ωB97X-D3(BJ) predicts that the reactant complex of the gas-phase oxidative addition Cu(hfac) + HI → CuH(hfac)I (singlet; hfac: hexafluoroacetylacetonate) has an entropy change from the isolated reactants at 298 K and 1 bar of -127.0 J/(mol K) and a sum of Hirshfeld atomic charges Σq over the fragment from reactant 1 of -0.20 e. ωB97X-D3(BJ) predicts that the reactant complex of the gas-phase protolysis MoH2(EtCp)2 + HCOOH → MoH(EtCp)2(HCOO) + H2 (calculated as a singlet) has an entropy change from the isolated reactants at 298 K and 1 bar of -160.2 J/(mol K) and a sum of Hirshfeld atomic charges Σq over the fragment from reactant 1 of 0.08 e. ωB97X-D3(BJ) gives the exit-channel complex of the gas-phase protolysis V(N(CH₃)₂)4 + CH₃OH ⟶ V(N(CH₃)₂)3(CH₃O) + HN(CH₃)₂ (total electron spin 1/2) an entropy change from the isolated reactants at 298 K and 1 bar of -158.9 J/(mol K), a sum of Hirshfeld atomic charges Σq over the fragment from reactant 1 of 0.09 e and an integrated spin density on the atoms of reactant 1 of 0.98. ωB97X-D3(BJ) predicts that the reactant complex (RC) for the ligand-exchange reaction MoF₅ + AlH(CH₃)₂ → MoHF₄ + Al(CH₃)₂F in the gas phase (total electron spin 1/2) has an entropy change from the isolated reactants at 298 K and 1 bar of -186.2 J/(mol K), a r(Mo–C) for the extra bond linking the two reactants of 2.15 angstrom, a Mayer bond order for the additional inter-reactant Mo-C bond of 1.03, a sum of Hirshfeld atomic charges Σq over the fragment from reactant 1 of -0.21 e and an integrated spin density on the atoms of reactant 1 of 1.00. ωB97X-D3(BJ) predicts that the product complex for the gas-phase protonolysis reaction PtF₆ + HCl → PtClF₅ + HF (spin triplet) has an entropy change from the isolated reactants at 298 K and 1 bar of -106.6 J/(mol K), a r(F–H) for the extra bond linking the two reactants of 1.49 angstrom, a Mayer bond order for the additional inter-reactant F-H bond of 0.14, a r(F–Cl) for the extra bond linking the two reactants of 2.31 angstrom, a Mayer bond order for the additional inter-reactant F-Cl bond of 0.26 and a sum of Hirshfeld atomic charges Σq over the fragment from reactant 1 of -0.35 e. ωB97X-D3(BJ) gives the reactant complex (RC) for Sb(N(CH₃)₂)3 + Cl → Sb(CH₃NCH₂)(N(CH₃)₂)2 + HCl, a gas-phase abstraction (total electron spin 1/2) an entropy change from the isolated reactants at 298 K and 1 bar of -99.5 J/(mol K), a r(Sb–Cl) for the extra bond linking the two reactants of 2.43 angstrom, a Mayer bond order for the additional inter-reactant Sb-Cl bond of 0.88, a sum of Hirshfeld atomic charges Σq over the fragment from reactant 1 of 0.28 e and an integrated spin density on the atoms of reactant 1 of 1.00. ωB97X-D3(BJ) gives the pre-reactive complex for the protonolysis reaction HfF₄ + H₂O₂ → Hf(OOH)F₃ + HF in the gas phase (calculated as a singlet) an entropy change from the isolated reactants at 298 K and 1 bar of -139.8 J/(mol K) and a sum of Hirshfeld atomic charges Σq over the fragment from reactant 1 of -0.17 e. ωB97X-D3(BJ) (ωB97X-V for some structures) gives the product-side complex on the gas-phase silylation pathway from ReCl₅ + Si₂H₆ to Re(SiH₃)Cl₄ + SiH₃Cl (spin triplet) an entropy change from the isolated reactants at 298 K and 1 bar of -141.0 J/(mol K).